Simulation summary

Calculations on F4MgMn (Cmmm) with LAK yield a highest spin moment of any atom of 4.631 μ_B.
With optB88-vdW, we obtain for SnPtS2Se2 (P3m1) a computed electronic band gap of 0.18 eV.
Calculations on K2NbS6Ta (P4/mmm) with WC (remark: doubtful) yield a DOS within ~0.2 eV of EF of 0.354 states/eV per atom.
Calculations on orthorhombic perovskite strontium zirconium trioxide (Pnma) (-3% axial strain along [010] at fixed cross-section) with r²SCAN (remark: doubtful) yield an orientationally averaged effective hole mass (harmonic average) of 3.142 mₑ.
With PBEsol, we obtain for a free-standing 2D crystal of SSe3VW a DOS within ~0.2 eV of EF of 0.658 states/eV per atom.
With PBE+D3, we obtain for Ba2H3NSe6 (P-62m) a computed electronic band gap of 0.18 eV.
Calculations on O6PdSr4 (R-3c) with MACE-MPA-0 (machine-learned potential) yield a V/N of 15.2 Å³ per atom.
With PET-OMat-S (machine-learned potential), we obtain for RhRu11 (Amm2) a VRH shear modulus G of 173.8 GPa, a Hill Young's modulus EH of 435.2 GPa, an isotropic Poisson ratio (VRH) of 0.252, a longitudinal acoustic velocity (polycrystalline average) of 6.557 km/s, a shear sound speed (polycrystalline) of 3.775 km/s and a Debye temperature (elastic) of 520.5 K.
Calculations on BInN2 (P-6m2) with LDA (remark: doubtful: it includes the strain energy of another functional's geometry) yield a heat of formation of 0.90 eV per atom.
With PBE, we obtain for cubic tripotassium antimonide an average electron effective mass of 0.11 mₑ.
Calculations on a free-standing 2D crystal of GeSnTe4 with PBE+D3(BJ) (remark: without LO-TO splitting) yield a highest optical phonon frequency at Γ of 176 1/cm.
Calculations on InNbS4 (I-4) with PBEsol yield an orientationally averaged effective hole mass (harmonic average) of 0.920 mₑ, a VRH shear modulus G of 9.51 GPa, a Hill Young's modulus EH of 23.18 GPa, an elastic stiffness coefficient c11 of 22.42 GPa and an elastic stiffness coefficient c12 of 2.64 GPa.
Calculations on NbSe8Sn3 (P-6m2) (uniaxial strain ε = +2.4% along [11-20]) with PBE+D3(BJ) yield a V/N of 23.7 Å³ per atom.
With PBEsol, we obtain for AgF6PdRb2 (I4/mmm) (uniaxial strain ε = -3% along [001]) a unit-cell edge length a of 6.158 angstrom, a lattice parameter c of 8.411 angstrom, a density ρ of 5.198 g/cm³, an average distance from each atom to its closest neighbor of 2.259 angstrom and an average Poisson strain of 0.768 %.
With PBE, we obtain for ZrSc5N6 (C2/m) a heat of formation of -1.93 eV per atom.
Calculations on Ga2SSe (P63mc) (uniaxial strain ε = +1% along [1-100]) with PBE+D3(BJ) yield an orientationally averaged effective hole mass (harmonic average) of 0.312 mₑ, a ΔE vs. the undeformed cell of 0.580 meV/atom and a σ_uniaxial (tensile > 0) of 0.914 GPa.